## YRu2GeC [No. 63]
hybrid DFT (HSE06) results
density of states within about 0.4 eV of the Fermi level: 0.412 states/eV per atom
shear modulus (Hill average): 75.85 GPa
Young's modulus (Hill average): 200.1 GPa
Poisson's ratio (Hill average): 0.319

## CdSiP2 chalcopyrite, Ga_Si center, 1/8 substitution
PET-OMat-S (machine-learned potential) results
substitution energy: 0.02 eV

## Cs2KI3 [No. 164], (11-20) face, 5.2 Å thick film
HSE12s results
electron affinity: 1.46 eV

## CoPt2 [No. 141], (001) face, 17.2 Å thick film
DFT (r2SCAN) results
density of states within about 0.2 eV of the Fermi level: 0.862 states/eV per atom
largest spin moment on one atom: 2.318 μB

## CdZn4S5 [No. 44], (010) face, 9.6 Å thick film
DFT (PBEsol) results
electron affinity: 3.86 eV

## YB4 [No. 127], substitutional vanadium on the Y site, 1/8 substitution
DFT (PBEsol) results
substitution energy: 4.36 eV

## Fe2Zr3Si4 [No. 12]
HISS+SOC results
density of states within about 0.4 eV of the Fermi level: 0.287 states/eV per atom

## W2IrPt [P4/mmm], (110) surface, 3.9 Å film
HSE12s results
calculated band gap: 0.00 eV

## RhNi3 [No. 221], (111) face, 4.1 Å thick film
PBEsol+SOC results
surface energy: 2.17 J/m2

## K2TlSbCl6 [R3], neutral Cl vacancy (site 1 of 2), 30-atom cell, from the pure elements
r2SCAN+D3(BJ)-ATM results
formation energy: 2.90 eV

## Mg4Zn2CoNiF16 [No. 2]
SevenNet-0 (machine-learned potential) results
bulk modulus: 85 GPa

## Hg2Zn2S3Te [P3m1], (11-20) surface, 4.0 Å film
DFT (r2SCAN) results
electron affinity: 3.56 eV

## Li2CrF6 [P42/mnm]
PBEsol+U results
largest spin moment on one atom: 1.997 μB

## SnGeSSe [No. 59], (100) face, 9.9 Å thick film
SG4 results
remark: doubtful
work function: 4.05 eV

## YC [C2/m], (010) surface, 8.7 Å film
vdW-DF-cx results
work function: 2.59 eV

## Zr2MoRh [No. 225], (110) face, 9.2 Å thick film
hybrid DFT (HSE06) results
density of states within about 0.2 eV of the Fermi level: 0.658 states/eV per atom